First-principles data

formula & symmetry & system & theory & remark & formation energy [eV] \\
\hline
LuThAl6 & P-6m2 & neutral B interstitial, 24-atom cell, from the pure elements & PBEsol & - & 1.20 \\
ordered Mg$_{0.5}$Cd$_{0.5}$F$_{2}$ & Cmmm & neutral cadmium-site vacancy, 24-atom supercell at +1.5% (010) epitaxial strain ({110} in tetragonal indexing), pure-element chemical potentials & SevenNet-0 (machine-learned potential) & - & 7.46 \\
ordered CoGe$_{0.25}$Si$_{0.75}$ & R3 & neutral cobalt-site vacancy (next to 6 Co, 1 Ge and 6 Si), 32-atom cell, chemical potentials of the pure elements & PBEsol & - & 1.53 \\
SnSSe & P3m1 & neutral sulfur-site vacancy (site 4 of 4), 36-atom cell, chemical potentials of the pure elements & vdW-DF & doubtful: it includes the strain energy of another functional's geometry & 1.14 \\
In4PAs3 & P3m1 & neutral In-on-As antisite (site 1 of 3), 32-atom cell, from the pure elements & PBE & - & 1.78 \\
Na3AlGeSe & Cc & neutral Na vacancy (6-fold site), 24-atom cell, from the pure elements & LDA & doubtful: it includes the strain energy of another functional's geometry & 1.22 \\
Zr$_{2}$Al$_{4}$C$_{5}$ & R-3m & neutral carbon-site vacancy (next to 5 Al), 33-atom cell, chemical potentials of the pure elements & PBEsol & - & 0.22 \\
Fe$_{2}$MgO$_{4}$ & I4$_{1}$/amd & neutral magnesium antisite on the iron site, 28-atom cell, chemical potentials of the pure elements & vdW-DF-cx & doubtful: it includes the strain energy of another functional's geometry & -3.30 \\
rhombohedral BiAgSe$_{2}$ & - & neutral silver antisite on the bismuth site, 28-atom cell, chemical potentials of the pure elements & PET-OMAD-S (machine-learned potential) & - & 1.19 \\
ZnGeN$_{2}$ & P3m1 & neutral hydrogen interstitial, 36-atom cell, chemical potentials of the pure elements & LDA & doubtful: it includes the strain energy of another functional's geometry & 0.29 \\
Ge3Si2C & Cm & neutral Si vacancy (next to 2 C), 36-atom cell, from the pure elements & PET-MAD-S 1.6 (machine-learned potential) & - & 1.87 \\
Ru3IrNi2Al6 & P4mm & neutral Al-on-Ni antisite (site 2 of 2), 24-atom cell, from the pure elements & SCAN & doubtful: it includes the strain energy of another functional's geometry & 1.20 \\
2H-WS2 & P63/mmc & neutral S vacancy, 24-atom cell, S-rich & rev-vdW-DF2 & - & 3.40 \\
15R-SiC & - & neutral silicon antisite on the carbon site (site 2 of 5), 40-atom host supercell, C-rich regime & PBEsol & - & 5.06 \\
PdNiSi4 & R-3m & neutral Ni-on-Si antisite (10-fold site), 24-atom cell, from the pure elements & MACE-MPA-0 (machine-learned potential) & doubtful: it relaxed to a cell whose proportions differ from the given one's by over 8% & -0.69 \\
GeSi$_{2}$O$_{6}$ & C2 & neutral lithium interstitial, 36-atom cell, chemical potentials of the pure elements & MACE-MPA-0 (machine-learned potential) & - & -1.76 \\
2H-MoS2 & P63/mmc & neutral Mo vacancy, 24-atom cell, Mo-rich & LDA & doubtful: it includes the strain energy of another functional's geometry & 7.15 \\
Co$_{3}$S$_{4}$ & I4$_{1}$/amd & neutral native sulfur interstitial, 28-atom host supercell, Co-rich regime & r2SCAN & doubtful: it includes the strain energy of another functional's geometry & 4.05 \\
NiCoSi$_{2}$ & P2$_{1}$ & neutral silicon-site vacancy (next to 4 Co, 3 Ni and 6 Si), 32-atom cell, chemical potentials of the pure elements & r2SCAN & doubtful: it includes the strain energy of another functional's geometry & 0.67 \\
Ti2TaNbRu4 & P4/mmm & neutral Ru-on-Ta antisite, 32-atom cell, from the pure elements & RPBE & doubtful: it includes the strain energy of another functional's geometry & 0.84 \\
ordered CuSe$_{0.5}$Te$_{0.5}$ & Pmm2 & neutral native selenium interstitial, 32-atom cell, chemical potentials of the pure elements & r2SCAN & doubtful: it includes the strain energy of another functional's geometry & 2.02 \\
Al$_{9}$NbTi$_{2}$ & C2/m & neutral titanium-site vacancy, 36-atom cell, chemical potentials of the pure elements & PBEsol & - & 2.50 \\
ordered W$_{0.5}$Mo$_{0.5}$N & P3m1 & neutral molybdenum-site vacancy, 36-atom cell, chemical potentials of the pure elements & MACE-MPA-0 (machine-learned potential) & - & 1.21 \\
ScGe2SbTe5 & P3m1 & neutral O interstitial, 36-atom cell, from the pure elements & r2SCAN+rVV10 & doubtful: it includes the strain energy of another functional's geometry & -2.07 \\
periclase (MgO) & - & neutral fluorine interstitial, 54-atom host supercell, Mg-rich regime & PW91 & doubtful: it includes the strain energy of another functional's geometry & 2.83 \\
TiCdPAs & R3m & neutral arsenic antisite on the phosphorus site, 32-atom supercell, +1% in-plane biaxial strain, (0001)-oriented in the ordered crystal's frame, pure-element reservoirs & PBE & doubtful: it includes the strain energy of another functional's geometry & 0.28 \\
SnSi3 & R3m & neutral Si vacancy (next to 3 Si and 1 Sn), 28-atom cell, Si-rich & AM05 & - & 1.62 \\
Cs$_{2}$SiF$_{6}$ & Fm-3m & neutral copper interstitial, 36-atom cell, chemical potentials of the pure elements & PBE+D3(BJ) & doubtful: it includes the strain energy of another functional's geometry & 4.01 \\
MoWTa$_{2}$P$_{4}$ & Amm2 & neutral tantalum-site vacancy (site 1 of 2), 24-atom cell, chemical potentials of the pure elements & r2SCAN & - & 3.49 \\
AlGa3As4 & Pm-3m & neutral As-on-Al antisite, 32-atom cell, from the pure elements & vdW-DF-C09 & doubtful: it includes the strain energy of another functional's geometry & 0.88 \\
rock-salt SrO & Fm-3m & neutral O vacancy, 32-atom cell, O-rich & PBE & - & 6.35 \\
Ba2ZrTiO6 & Fm-3m & neutral Ti vacancy, 40-atom cell, from the pure elements & r2SCAN & - & 16.48 \\